m-ZrO2, nitrogen–lanthanum defect pair (N_O–La_Zr), ground-state structure at each charge state q / r2SCAN (remark: the supercell may bias an open shell's anisotropy; not checked against measurements) / lowest eigenvalue of the elastic dipole tensor in charge state +3, with the Fermi level at the VBM (positive for lattice expansion) 17.5 eV / intermediate principal value of the force dipole tensor (elastic dipole, positive for dilation of the crystal) in the +3 charge state, EF at the valence band top 24.4 eV / highest principal component of the elastic dipole tensor, P_max (charge state +3, Fermi level at the valence band maximum, positive for expansion of the host) 31.1 eV
α-cristobalite SiO2(101) surface with 4.9 single silanol groups/nm², reaction Sn-O-H* + InMe3 → Sn-O-InMe2* + CH4 (next cycle's ligand exchange; following O-H* + SnCl4 → O-SnCl3* + HCl and then O-SnCl3* + H2O → O-SnCl2(OH)* + HCl and then O-SnCl2(OH)* + H2O → O-SnCl(OH)2* + HCl and then O-SnCl(OH)2* + H2O → O-Sn(OH)3* + HCl; the grafted Sn is bonded to one O and one OH of the surface), 1.63 nm² surface cell / HSE06-D3(BJ)//r²SCAN+rVV10 with a ωB97M-V cluster correction (remark: not checked against measurements; other bonds change too; the starting surface has a lower form) / reaction energy with reactants and products at infinite separation -1.77 eV / reaction energy ΔEr before product desorption, referenced to the separated reactants -1.89 eV / energy required to desorb the gaseous product 0.12 eV
alpha-Al2O3 (space group R-3c), Hf on Al's site next to Zr on Al's site, charge +1, spin 1/2, about C3 symmetry, nucleus: Al with 6 O at 1.81 to 1.99 Å, 2.93 Å from the atom with the most spin, mean of 3 alike / HSE06 / quadrupole coupling constant CQ(²⁷Al) 2.39 MHz / asymmetry parameter of the electric-field-gradient (EFG) tensor 0.86 / Voronoi spin population of the atom 0.002 electrons / Nd↑ − Nd↓ in the atom's PAW sphere 0.001 electrons
reaction Ti(CH3)* → Ti* + CH3* on Si/Ti-terminated C54-TiSi2(131) (axes a < b < c) / r²SCAN+rVV10//rev-vdW-DF2 (remark: the same calculation in rev-vdW-DF2 missed its lab check) / transition-state energy relative to the adsorbed reactant 0.97 eV